Simulation summary

B3PAsSb (P3m1, #156)
functional: r2SCAN
remark: doubtful: it includes the strain energy of another functional's geometry
formation enthalpy: 0.0 eV atom⁻¹

VNbO4 (Cmmm, #65), magnetic ordering: ferromagnetic
functional: PBEsol
electronic DOS in a window of about ±0.4 eV centered on the Fermi energy: 0.539 states/eV per atom
spin polarization around the Fermi energy: 75.83 %